Simulation summary

When AuPdCs2O4 (010) in Amm2 (d_slab = 10.4 Å) is calculated with DFT-r2SCAN, the surface energy is 0.18 J/m^2.

We ran DFT-HSE06 on Cd3Hg2Se2S3 in Imm2 and found that its E_f is -0.54 eV/atom.

When the (001) surface of SrMg2Rh in Cmcm (12.0 Å film) is calculated with DFT (LDA), the DOS within ~0.2 eV of EF is 0.440 states/eV per atom.

We ran DFT-PBEsol on CuNi9Fe2 in P4/mmm and found that its DOS within ~0.4 eV of EF is 0.929 states/eV per atom, its spin polarisation near the Fermi level is -52.32 % and its max. atomic spin moment ms is 2.799 μ_B.

We ran PET-OMat-S (machine-learned potential) on AlZnZr2 in I4/mmm and found that its C44 is 80.44 GPa, its Voigt-Reuss-Hill Poisson ratio ν_VRH is 0.328, its polycrystalline longitudinal sound velocity is 4.982 km s⁻¹, its isotropic aggregate VS is 2.518 km s⁻¹ and its Debye temperature derived from elastic moduli is 315.1 K.

We ran DFT-PBEsol on a Pb dopant on an As site (site 1 of 2) in LaSrAs2O8 in I-4 (1 out of 4) and found that its DOS within ~0.4 eV of EF is 0.846 states/eV per atom.

When a neutral S vacancy (site 4 of 8) in HfSn3S8 in Pm (24-atom cell) is calculated with DFT-r2SCAN, the theoretical HOMO-LUMO energy gap ΔEHL is 0.000 eV.

We ran DFT-PBEsol on a (101) film of Nb4CrSi3 (about 9 Å thick) and found that its lattice constant a is 7.376 angstrom, its cell length b is 7.376 angstrom, its average nearest-neighbour interatomic distance is 2.487 angstrom and its thickness between the outermost atoms is 7.408 angstrom.

When Sr6Sb3O2 (101) in I4/mmm (d_slab = 14.6 Å) is calculated with DFT-r2SCAN, the theoretical band-gap energy is 0.00 eV.

When a W dopant on a Zn site in chalcopyrite zinc germanium diarsenide (1 out of 8) is calculated with DD-PBE0, the theoretical HOMO-LUMO energy gap ΔEHL is 0.100 eV.

We ran DFT-HSE06 on BiAlNi2Ti2 in I-42d and found that its theoretical min. direct gap is 0.681 eV and its orientationally averaged effective hole mass (harmonic average) is 1.035 mₑ.

We ran DFT-HSE06 on In2Sc3LuF14 in Imm2 and found that its theoretical band-gap energy is 4.97 eV.

We ran MACE-MPA-0 (machine-learned potential) on a neutral As monovacancy (site 3 of 3) in AuPd3La2As4 in P-4m2 (pure-element reservoirs, 30-atom supercell) and found that its defect formation energy is 1.31 eV.

We ran DFT-r2SCAN on Ru3Nb2Ti (101) in P4/mmm (d_slab = 11.6 Å) and found that its vacuum work function is 4.13 eV.

When arsenopyrite-type rhodium diphosphide is calculated with DFT-HSE06, the volume is 14.7 Å^3/atom.

When CuYS2 (001) in P212121 (d_slab = 12.4 Å) is calculated with HISS, the theoretical band-gap energy is 2.57 eV.

When a neutral O monovacancy (2-fold site) in AlNiScO4 in Imma (pure-element reservoirs, 28-atom supercell) is calculated with N12 (remark: not the ground state; doubtful: it includes the strain energy of another functional's geometry), the defect formation energy is 4.89 eV.

When Sn substituting for Si in orthorhombic MgSiN2 in Pna21 (1 in 8) is calculated with DFT-HSE06 (remark: doubtful: it includes the strain energy of another functional's geometry), the substitution energy E_sub is 4.28 eV.

We ran r²SCAN+D3(BJ) on a neutral Si self-interstitial in PtY3Mg3Si2 in P-62m (pure-element reservoirs, 27-atom supercell) (remark: doubtful: it includes the strain energy of another functional's geometry) and found that its defect formation energy is 2.04 eV.

We ran DFT-PBEsol on AlNiRuNb (110) in F-43m (d_slab = 10.7 Å) and found that its surface energy is 2.12 J/m^2.

We ran DFT-HSE06 on a Rh dopant on a Co site (next to 8 Co, 2 Ta and 2 Ti) in Pt2Co7TaTi2 in P2/m (1 out of 14) and found that its DOS within ~0.4 eV of EF is 0.354 states/eV per atom.

When the (110) surface of Y4RuCu3 in P4/mmm (4.8 Å film) is calculated with r²SCAN+SOC (remark: doubtful: it includes the strain energy of another functional's geometry), the surface energy is 1.16 J/m^2.

When Al3Cu2CoZrSc2 (010) in Amm2 (d_slab = 22.6 Å) is calculated with DFT-HSE06 (remark: doubtful: it includes the strain energy of another functional's geometry), the surface energy is 1.51 J/m^2.

We ran DFT-HSE06 on Mo2Nb2Zr (001) in Cmcm (d_slab = 4.7 Å) (remark: doubtful: it includes the strain energy of another functional's geometry) and found that its surface energy is 2.34 J/m^2.